Simulation summary

According to r2SCAN, LiOH in P213 has a net magnetic moment μ of 0.0 μ_B/atom.

According to r²SCAN+rVV10, Li2PbZnO4 in I-4m2 has a net magnetic moment μ of 0.0 μ_B/atom.

According to r2SCAN, ZrOs in Pm-3m has a net magnetic moment μ of 0.0 μ_B/atom.

According to PBE, Ba2Rh in R-3m, rhombohedral has a net magnetic moment μ of 0.0 μ_B/atom.

At the r2SCAN level, Pt2PdSi in I4/mcm shows a net magnetic moment μ of 0.0 μ_B/atom.

According to rev-vdW-DF2, BaCI in P21/c, monoclinic has a net magnetic moment μ of 0.0 μ_B/atom.

At the HSE06 level, HgBe12S13 in R3, rhombohedral shows a net magnetic moment μ of 0.0 μ_B/atom.

According to r²SCAN+rVV10, SrMo2O5(SeO3)2 in P-1 has a net magnetic moment μ of 0.0 μ_B/atom.